CuZnS2 (I-42d) (slab: large) was studied in RPBE (remark: −1.06 eV on another face), where its E_ads(COOH) − E_ads(HCOO) (RPBE) equals -0.60 eV.